α-cristobalite SiO2(101) slab terminated by 4.9 single Si–OH groups per nm² of surface, etch step (*O)SiF(CH3)2 + H2O(g) → *OH + SiF(CH3)2(OH)(g) (H2O breaking the last Si-O back bond), 1.63 nm² cell
functional: HSE06-D3(BJ)//r²SCAN+rVV10 with a CCSD(T) cluster correction
remark: not checked against measurements
adsorption energy before reaction (negative if bound): -0.64 eV
reaction energy (from the separated reactants to the separated products): 0.55 eV
reaction energy (from the separated reactants to the adsorbed products, before desorption): -0.26 eV
desorption energy of the gaseous product: 0.81 eV

(2×1)-reconstructed Ge(100) surface with each dimer atom capped by a single H, etch step (*Ge)2(*GeH)Ge(OCH3) + HF(g) → (*Ge)2GeF(OCH3) + *GeH2 (HF breaking the Ge-Ge dimer bond), 1.28 nm² cell
functional: r²SCAN+rVV10
remark: not checked against measurements
adsorption energy before reaction (negative if bound): -0.61 eV
reaction energy (from the separated reactants to the product): -0.59 eV

(2×1)-reconstructed Si(100) surface with each dimer atom capped by a single F, etch step (*Si)2(*SiF)SnF + HF(g) → (*Si)2SnF2 + *SiHF (HF breaking the Sn-Si dimer bond; Sn in place of the reacting Si atom), 1.18 nm² cell
functional: rev-vdW-DF2//r²SCAN+rVV10
remark: not checked against measurements
adsorption energy before reaction (negative if bound): -0.60 eV

β-Si3N4(0001) with 6.0 NH2 and 6.0 NH per nm², reaction B-N-H* + BCl3 → B-N-BCl2* + HCl (next cycle's ligand exchange; following N-H* + BCl3 → N-BCl2* + HCl and then N-BCl2* + NH3 → N-BCl(NH2)* + HCl and then N-BCl(NH2)* + NH3 → N-B(NH2)2* + HCl; the grafted B is bonded to one NH of the surface), 1.50 nm² cell
functional: r²SCAN+rVV10
remark: not checked against measurements
adsorption energy before reaction (negative if bound): -1.58 eV
reaction energy (from the separated reactants to the separated products): -0.68 eV
reaction energy (from the separated reactants to the adsorbed products, before desorption): -1.53 eV
desorption energy of the gaseous product: 0.85 eV